Simulation summary

Within r2SCAN+SOC, orthorhombic TiGe [Cmcm, no. 63] is found to have an average volume per atom of 16.0 Å3/atom.